Relaxed structures from a DFT study of the As vacancy at the As core of the Frank partial of vacancy type in GaAs (F-43m)

They can include metastable forms and reference structures, such as a clean host or a free molecule. Learned potentials proposed many of the starting structures, and made any amorphous part.

The defect in the dipole's cell (As307Ga308, charge +1), relaxed in r2SCAN:
615
Lattice="21.3215 -21.2769 -1.8854 20.0624 21.2769 1.9412 0 0 16.0337" pbc="T T T"
Ga 10.266 -3.617 -0.097
As 26.284 -8.58 0.048
Ga 28.535 -7.62 0.031
Ga 7.855 -6.622 0.035
As 21.716 -5.308 0.044
As 28.515 -5.212 0.034
As 14.843 -4.917 0.037
Ga 24.018 -4.54 0.045
Ga 17.201 -4.33 0.036
As 7.903 -4.148 0.022
Ga 30.562 -3.894 0.05
Ga 3.345 -2.95 0.026
As 24.119 -2.106 0.036
As 17.256 -1.909 0.043
Ga 29.562 -1.703 0.038
Ga 19.578 -1.169 0.047
Ga 26.385 -1.223 0.03
As 3.486 -0.466 0.031
As 19.089 -18.345 0.091
Ga 21.471 -17.577 0.095
As 21.563 -15.115 0.077
Ga 23.916 -14.333 0.074
Ga 16.935 -14.099 0.076
As 23.955 -11.871 0.061
As 16.993 -11.631 0.063
Ga 26.274 -11.036 0.056
Ga 19.34 -10.949 0.063
Ga 12.426 -10.39 0.068
As 19.379 -8.499 0.051
As 12.442 -7.929 0.067
Ga 21.702 -7.754 0.053
As 33.073 -7.506 0.067
Ga 14.806 -7.364 0.053
Ga 35.267 -6.292 0.077
As 35.278 -3.757 0.066
Ga 37.631 -2.863 0.065
As 37.703 -0.364 0.052
As 13.662 -1.479 1.895
As 8.966 -7.53 2.045
Ga 11.317 -6.933 2.039
As 25.158 -5.314 2.046
As 18.305 -5.185 2.04
Ga 20.622 -4.454 2.047
As 11.328 -4.429 2.017
Ga 27.419 -4.389 2.038
Ga 13.71 -3.966 2.006
As 4.514 -3.807 2.029
Ga 6.904 -3.109 2.03
As 20.709 -2.017 2.037
As 27.744 -1.959 2.036
Ga 23.018 -1.245 2.041
Ga 16.105 -1.073 2.033
As 7.184 -0.579 2.013
As 34.065 -0.313 2.046
Ga 4.79 0.343 2.006
Ga 31.881 0.995 2.033
As 23.011 1.183 2.04
As 16.195 1.321 1.989
Ga 25.32 1.961 2.036
Ga 18.509 2.112 2.029
As 4.914 2.836 2.007
As 32.153 3.481 2.023
Ga 7.294 3.651 2.04
Ga 34.536 4.034 2.025
As 25.312 4.368 2.028
As 18.552 4.534 2.046
Ga 27.655 4.941 2.023
Ga 20.846 5.31 2.033
As 7.297 6.193 1.977
As 34.642 6.524 2.011
Ga 9.488 7.421 1.97
As 27.723 7.376 2.008
As 13.99 7.497 2.014
As 20.842 7.747 2.005
Ga 30.101 7.879 2.009
Ga 16.237 8.506 2
Ga 23.158 8.489 2.005
As 9.553 9.918 1.953
As 30.12 10.34 1.996
As 23.182 10.932 1.99
As 16.27 10.964 1.984
Ga 11.68 11.269 1.971
Ga 25.522 11.617 1.991
Ga 18.578 11.837 1.984
As 25.555 14.065 1.976
As 18.62 14.299 1.971
Ga 20.96 15.097 1.973
As 21.036 17.559 1.962
As 22.651 -18.402 2.106
Ga 17.925 -17.491 2.095
As 25.085 -15.135 2.087
As 18.049 -15.011 2.079
Ga 20.408 -14.277 2.082
Ga 27.42 -14.27 2.086
As 20.471 -11.813 2.067
As 27.456 -11.774 2.07
As 13.541 -11.323 2.062
Ga 22.807 -11.044 2.067
Ga 15.893 -10.711 2.064
Ga 29.68 -10.63 2.051
As 22.841 -8.585 2.055
As 15.923 -8.255 2.052
As 29.756 -8.167 2.051
Ga 25.151 -7.765 2.054
Ga 18.274 -7.624 2.052
Ga 31.893 -6.806 2.063
As 31.892 -4.293 2.055
Ga 34.053 -2.949 2.06
Ga 38.942 0.451 2.053
Ga 13.887 5.06 2.061
As 12.039 3.496 2.283
As 19.96 20.874 3.948
Ga 12.435 -10.375 4.048
As 12.446 -7.912 4.021
Ga 14.805 -7.334 4.037
As 21.723 -5.311 4.049
As 14.83 -4.873 4.014
Ga 17.199 -4.329 4.038
Ga 3.348 -2.938 4.024
As 24.123 -2.11 4.047
As 17.271 -1.907 4.008
Ga 29.564 -1.701 4.025
Ga 19.591 -1.159 4.025
Ga 26.392 -1.231 4.05
As 3.498 -0.456 3.995
Ga 1.15 0.403 3.994
As 30.543 0.502 4.041
Ga 35.355 0.511 4.04
As 26.417 1.151 4.046
Ga 21.876 2.03 4.032
As 35.608 3.046 4.033
Ga 3.71 3.668 4.004
As 28.741 4.128 4.044
As 21.932 4.462 4.041
Ga 31.127 4.488 4.039
Ga 24.239 5.206 4.047
As 10.664 6.793 4
As 31.207 6.95 4.017
Ga 33.57 7.489 4.017
As 24.275 7.637 4.008
As 17.423 7.781 4.01
Ga 12.78 8.137 4.009
Ga 26.615 8.296 3.992
Ga 19.727 8.59 4.009
As 12.86 10.611 3.984
As 26.645 10.733 3.988
As 19.741 11.036 3.991
Ga 29.019 11.278 3.997
Ga 15.088 11.72 3.985
Ga 22.07 11.807 3.991
As 15.133 14.211 3.969
As 22.12 14.265 3.979
Ga 24.474 14.993 3.98
Ga 17.448 15.11 3.971
As 17.493 17.584 3.958
Ga 19.86 18.396 3.96
As 19.09 -18.345 4.105
Ga 21.472 -17.58 4.113
As 21.56 -15.117 4.092
Ga 23.91 -14.335 4.095
Ga 16.935 -14.105 4.08
As 23.95 -11.872 4.078
As 16.996 -11.637 4.063
Ga 19.343 -10.951 4.069
Ga 26.264 -11.031 4.077
As 26.28 -8.574 4.065
As 19.383 -8.5 4.055
Ga 21.707 -7.757 4.059
Ga 28.518 -7.589 4.056
As 33.068 -7.473 4.076
Ga 7.874 -6.592 4.051
Ga 35.267 -6.276 4.079
As 28.505 -5.189 4.051
Ga 24.026 -4.544 4.052
As 7.928 -4.099 4.052
Ga 30.563 -3.89 4.058
As 35.277 -3.747 4.064
Ga 10.298 -3.57 4.121
Ga 37.631 -2.857 4.071
Ga 12.715 -1.005 4.099
As 37.704 -0.359 4.056
Ga 8.238 0.358 4.103
As 19.566 1.271 4.053
Ga 15.453 2.237 4.063
As 8.543 2.899 4.057
As 15.144 4.561 4.096
Ga 17.446 5.358 4.052
Ga 10.821 4.287 4.212
As 10.368 -1.071 4.763
Ga 28.629 1.837 4.799
Ga 9.446 7.532 5.935
As 15.92 -8.265 6.031
Ga 11.354 -7.065 6.048
As 18.301 -5.193 6.041
As 11.412 -4.623 6.035
Ga 20.617 -4.46 6.046
As 4.482 -3.815 6.032
Ga 6.846 -3.097 6.041
As 20.682 -2.024 6.039
Ga 22.997 -1.255 6.045
Ga 16.267 -1.07 6.042
As 6.955 -0.547 6.032
Ga 4.66 0.377 6.022
Ga 31.94 0.874 6.043
As 22.958 1.172 6.033
Ga 25.24 1.919 6.034
As 4.903 2.858 6.018
As 32.151 3.417 6.031
Ga 7.297 3.696 6.033
Ga 34.522 4.023 6.036
As 25.355 4.35 6.03
Ga 27.683 5.074 6.026
Ga 20.829 5.307 6.045
As 7.286 6.234 5.985
As 34.641 6.515 6.023
As 13.99 7.5 6.009
As 27.711 7.473 6.015
As 20.859 7.747 6.009
Ga 30.107 7.9 6.015
Ga 16.238 8.507 6.014
Ga 23.173 8.499 6.01
As 9.523 10.008 5.957
As 30.131 10.358 6.002
As 23.194 10.943 5.996
As 16.273 10.967 5.991
Ga 11.669 11.313 5.971
Ga 25.539 11.615 5.997
Ga 18.581 11.841 5.992
As 25.576 14.076 5.987
As 18.622 14.303 5.977
Ga 20.964 15.102 5.978
As 21.04 17.565 5.964
As 22.662 -18.4 6.126
Ga 17.921 -17.492 6.105
As 25.091 -15.133 6.111
As 18.046 -15.012 6.088
Ga 20.403 -14.277 6.093
Ga 27.431 -14.276 6.111
As 20.469 -11.813 6.076
As 27.455 -11.773 6.091
As 13.532 -11.303 6.065
Ga 22.803 -11.041 6.08
Ga 15.891 -10.718 6.057
Ga 29.663 -10.598 6.068
As 22.841 -8.584 6.066
As 29.748 -8.141 6.071
Ga 25.151 -7.759 6.069
Ga 18.27 -7.63 6.053
As 8.973 -7.546 6.051
Ga 31.888 -6.787 6.077
As 25.161 -5.31 6.059
Ga 27.423 -4.385 6.063
As 31.889 -4.275 6.071
Ga 13.76 -4.036 6.057
Ga 34.068 -2.959 6.07
As 27.767 -1.957 6.053
As 13.906 -1.569 6.113
As 34.127 -0.341 6.055
Ga 38.949 0.45 6.062
Ga 18.473 2.12 6.078
As 18.526 4.541 6.071
Ga 13.873 5.063 6.131
As 16.132 1.331 6.17
As 11.999 3.514 6.21
As 10.386 -1.134 7.296
Ga 28.628 1.839 7.27
Ga 10.279 -3.582 7.938
Ga 8.327 0.289 7.94
As 10.655 6.899 7.92
Ga 14.817 -7.404 8.04
Ga 7.863 -6.609 8.047
As 14.866 -4.971 8.032
As 7.916 -4.13 8.022
Ga 3.349 -2.94 8.04
As 24.127 -2.108 8.046
Ga 26.393 -1.225 8.042
As 3.494 -0.456 8.045
Ga 1.149 0.404 8.032
As 30.539 0.505 8.042
As 19.619 1.25 8.045
As 26.419 1.156 8.027
Ga 21.912 2.026 8.048
As 8.565 2.882 8.031
As 35.606 3.043 8.042
Ga 3.729 3.669 8.026
As 28.742 4.133 8.012
As 21.943 4.459 8.039
Ga 31.128 4.49 8.019
Ga 24.245 5.205 8.016
As 31.207 6.952 8.017
Ga 33.566 7.503 8.02
As 24.273 7.636 8.019
As 17.449 7.778 8.006
Ga 12.8 8.195 7.988
Ga 26.612 8.291 8.035
Ga 19.744 8.591 8.007
As 12.864 10.654 7.976
As 26.639 10.727 8.012
As 19.749 11.037 7.995
Ga 29.01 11.268 8.005
Ga 15.099 11.746 7.986
Ga 22.074 11.807 7.998
As 15.136 14.233 7.974
As 22.116 14.263 7.984
Ga 24.466 14.988 7.985
Ga 17.455 15.123 7.977
As 17.499 17.595 7.964
Ga 19.871 18.404 7.967
As 19.985 20.882 7.955
As 19.086 -18.344 8.114
Ga 21.467 -17.577 8.121
As 21.556 -15.114 8.103
Ga 23.906 -14.329 8.107
Ga 16.934 -14.101 8.087
As 23.947 -11.867 8.091
As 16.994 -11.635 8.066
Ga 19.34 -10.952 8.076
Ga 26.262 -11.025 8.092
Ga 12.424 -10.393 8.079
As 26.279 -8.57 8.081
As 19.381 -8.502 8.059
As 12.443 -7.933 8.076
Ga 21.703 -7.755 8.065
Ga 28.524 -7.599 8.09
As 33.067 -7.471 8.085
Ga 35.269 -6.275 8.092
As 21.721 -5.31 8.052
As 28.506 -5.195 8.078
Ga 24.023 -4.541 8.059
Ga 17.214 -4.347 8.052
Ga 30.561 -3.891 8.082
As 35.277 -3.746 8.083
Ga 37.633 -2.857 8.082
As 17.284 -1.929 8.07
Ga 29.564 -1.699 8.065
Ga 19.598 -1.181 8.061
Ga 12.702 -0.59 8.059
As 37.704 -0.36 8.07
Ga 35.355 0.509 8.068
Ga 10.736 4.39 8.108
As 15.128 4.516 8.134
Ga 17.403 5.352 8.083
Ga 14.972 2.127 8.233
As 12.614 1.728 8.847
Ga 9.458 7.559 9.901
As 11.322 -4.475 10.035
Ga 13.734 -4.146 10.027
As 4.5 -3.822 10.041
Ga 6.887 -3.147 10.031
As 20.728 -2.029 10.048
As 13.738 -1.753 9.985
As 7.16 -0.633 9.998
Ga 4.796 0.335 10.026
As 23.038 1.179 10.044
Ga 25.338 1.962 10.044
As 4.957 2.833 10.033
As 32.151 3.481 10.04
Ga 7.364 3.632 10.037
Ga 34.534 4.033 10.042
As 25.319 4.369 10.038
Ga 27.66 4.941 10.037
Ga 20.852 5.313 10.042
As 7.33 6.2 9.998
As 34.641 6.522 10.026
As 27.724 7.376 10.024
As 14.083 7.647 9.981
As 20.85 7.75 10.022
Ga 30.101 7.877 10.023
Ga 23.164 8.494 10.021
Ga 16.33 8.577 10.004
As 9.52 10.019 9.961
As 30.119 10.337 10.01
As 23.188 10.937 10.006
As 16.303 11.017 9.992
Ga 11.676 11.317 9.974
Ga 25.527 11.623 10.006
Ga 18.607 11.865 9.997
As 25.563 14.074 9.991
As 18.634 14.321 9.984
Ga 20.973 15.11 9.987
As 21.042 17.57 9.976
As 22.664 -18.405 10.124
Ga 17.919 -17.489 10.114
As 25.099 -15.142 10.107
As 18.042 -15.008 10.099
Ga 20.4 -14.274 10.103
Ga 27.441 -14.285 10.096
As 20.463 -11.81 10.087
As 27.46 -11.787 10.096
As 13.539 -11.33 10.074
Ga 22.797 -11.038 10.09
Ga 15.896 -10.733 10.071
Ga 29.691 -10.661 10.111
As 22.832 -8.58 10.077
As 15.93 -8.288 10.05
As 29.762 -8.19 10.098
Ga 25.141 -7.756 10.081
Ga 18.276 -7.639 10.064
As 8.952 -7.55 10.057
Ga 11.304 -6.962 10.052
Ga 31.893 -6.813 10.098
As 25.151 -5.307 10.071
As 18.318 -5.205 10.052
Ga 20.629 -4.464 10.058
Ga 27.412 -4.379 10.077
As 31.893 -4.298 10.085
Ga 34.053 -2.951 10.082
As 27.74 -1.95 10.068
Ga 23.031 -1.248 10.054
Ga 16.113 -1.099 10.051
As 34.063 -0.314 10.064
Ga 38.941 0.451 10.072
Ga 31.878 0.995 10.052
As 16.306 1.29 10.055
Ga 18.566 2.1 10.055
As 18.565 4.524 10.052
Ga 13.989 5.257 10.156
As 11.569 4.742 10.57
As 12.808 1.454 11.329
As 10.833 6.836 11.775
As 12.444 -7.937 12.034
As 14.87 -4.995 12.025
Ga 3.343 -2.953 12.039
As 17.3 -1.938 12.016
Ga 29.562 -1.703 12.049
Ga 19.607 -1.18 12.036
Ga 12.701 -0.853 12.015
As 3.491 -0.47 12.006
Ga 1.148 0.399 12.011
Ga 21.923 2.025 12.041
Ga 15.108 2.1 11.979
Ga 3.732 3.658 12.02
As 21.947 4.458 12.045
As 31.203 6.946 12.034
Ga 33.566 7.486 12.032
As 24.273 7.635 12.026
As 17.435 7.775 12.026
Ga 12.878 8.245 11.968
Ga 26.611 8.29 12.008
Ga 19.733 8.589 12.03
As 12.883 10.681 11.984
As 26.637 10.724 12.004
As 19.744 11.035 12.007
Ga 29.01 11.264 12.011
Ga 15.12 11.753 11.997
Ga 22.07 11.803 12.008
As 15.143 14.233 11.983
As 22.115 14.26 11.994
Ga 24.466 14.981 11.997
Ga 17.459 15.122 11.987
As 17.497 17.592 11.974
Ga 19.864 18.399 11.976
As 19.961 20.876 11.964
As 19.089 -18.346 12.119
Ga 21.471 -17.582 12.124
As 21.56 -15.118 12.107
Ga 23.913 -14.336 12.107
Ga 16.929 -14.102 12.101
As 23.947 -11.872 12.094
As 16.988 -11.635 12.088
Ga 19.335 -10.951 12.09
Ga 26.262 -11.034 12.094
Ga 12.427 -10.391 12.063
As 26.277 -8.576 12.084
As 19.375 -8.501 12.078
Ga 21.698 -7.754 12.08
Ga 28.521 -7.603 12.091
As 33.076 -7.508 12.098
Ga 14.821 -7.416 12.055
Ga 7.847 -6.629 12.064
Ga 35.27 -6.289 12.101
As 21.716 -5.309 12.072
As 28.506 -5.2 12.08
Ga 24.016 -4.539 12.074
Ga 17.212 -4.353 12.05
As 7.89 -4.157 12.059
Ga 30.561 -3.894 12.086
As 35.278 -3.756 12.083
Ga 10.26 -3.653 12.138
Ga 37.632 -2.861 12.09
As 24.118 -2.106 12.071
Ga 26.383 -1.224 12.072
As 37.702 -0.362 12.074
Ga 8.219 0.111 12.124
As 30.541 0.5 12.061
Ga 35.353 0.509 12.059
As 19.64 1.249 12.051
As 26.411 1.156 12.07
As 8.548 2.606 12.062
As 35.604 3.045 12.052
As 28.738 4.124 12.062
As 15.207 4.486 12.082
Ga 31.123 4.486 12.057
Ga 24.247 5.205 12.058
Ga 17.466 5.347 12.055
Ga 11.043 2.963 12.158
As 10.338 -1.23 12.742
Ga 28.625 1.833 12.822
As 13.935 -1.721 13.925
As 9.608 9.806 13.93
As 11.409 -4.673 14.047
Ga 13.769 -4.124 14.017
Ga 16.254 -1.073 14.022
Ga 4.65 0.345 14.034
As 16.211 1.325 14.013
Ga 18.506 2.102 14.027
As 4.939 2.824 14.019
As 32.148 3.417 14.05
Ga 7.364 3.603 14.05
Ga 27.678 5.07 14.045
Ga 20.85 5.303 14.049
As 7.324 6.139 13.965
As 34.636 6.515 14.041
Ga 9.568 7.244 13.958
As 13.973 7.49 14.005
As 27.706 7.468 14.032
As 20.853 7.742 14.033
Ga 30.1 7.893 14.032
Ga 16.235 8.496 14.025
Ga 23.166 8.491 14.03
As 30.122 10.348 14.019
As 23.182 10.931 14.015
As 16.27 10.959 14.006
Ga 11.686 11.263 13.998
Ga 25.525 11.595 14.015
Ga 18.579 11.835 14.008
As 25.552 14.047 14.004
As 18.618 14.298 13.994
Ga 20.959 15.095 13.995
As 21.035 17.558 13.981
As 22.665 -18.405 14.129
Ga 17.921 -17.49 14.12
As 25.108 -15.144 14.106
As 18.044 -15.009 14.106
Ga 20.402 -14.276 14.107
Ga 27.46 -14.3 14.1
As 20.466 -11.812 14.094
As 27.473 -11.802 14.084
As 13.528 -11.304 14.086
Ga 22.799 -11.04 14.095
Ga 15.888 -10.719 14.094
Ga 29.73 -10.727 14.059
As 22.835 -8.582 14.084
As 15.916 -8.269 14.083
As 29.779 -8.237 14.065
Ga 25.144 -7.759 14.084
As 8.96 -7.563 14.068
Ga 18.265 -7.631 14.08
Ga 11.345 -7.097 14.064
Ga 31.894 -6.823 14.095
As 25.154 -5.308 14.077
As 18.298 -5.195 14.069
Ga 20.612 -4.459 14.073
Ga 27.415 -4.379 14.078
As 31.896 -4.302 14.085
As 4.46 -3.843 14.051
Ga 6.825 -3.16 14.064
Ga 34.069 -2.97 14.088
As 20.677 -2.024 14.068
As 27.757 -1.951 14.072
Ga 22.99 -1.253 14.07
As 6.913 -0.633 14.074
As 34.124 -0.347 14.073
Ga 38.947 0.448 14.078
Ga 31.939 0.873 14.061
As 22.958 1.174 14.067
Ga 25.237 1.921 14.064
Ga 34.519 4.024 14.054
As 25.35 4.35 14.05
As 18.563 4.527 14.06
Ga 14.019 5.049 14.107
As 12.049 3.492 14.339
As 10.342 -1.21 15.256
Ga 28.625 1.837 15.295
Ga 12.702 -0.632 15.672
Ga 8.307 0.248 15.946
Ga 1.145 0.399 16.048
As 12.716 1.74 15.965
Ga 15.088 2.139 16.001
Ga 3.735 3.659 16.018
As 28.738 4.133 16.033
Ga 31.125 4.49 16.038
Ga 24.239 5.2 16.038
As 10.717 6.695 16.029
As 31.204 6.951 16.036
Ga 33.564 7.503 16.039
As 24.267 7.63 16.038
As 17.429 7.782 16.033
Ga 12.806 8.114 16.032
Ga 19.727 8.591 16.029
As 12.865 10.592 16.005
As 26.63 10.716 16.031
As 19.738 11.033 16.016
Ga 29.001 11.257 16.023
Ga 15.091 11.717 16.008
Ga 22.064 11.797 16.017
As 15.134 14.211 15.994
As 22.102 14.25 16.003
Ga 24.45 14.966 16.002
Ga 17.451 15.111 15.996
As 17.497 17.586 15.983
Ga 19.868 18.397 15.985
As 19.983 20.876 15.971
As 30.539 0.502 16.06
Ga 35.355 0.508 16.083
As 26.413 1.158 16.055
As 19.585 1.26 16.056
Ga 21.886 2.025 16.076
As 8.537 2.822 16.085
As 35.606 3.043 16.057
As 15.225 4.518 16.124
As 21.936 4.457 16.061
Ga 17.471 5.363 16.065
Ga 26.606 8.283 16.053
Ga 10.753 4.177 16.331
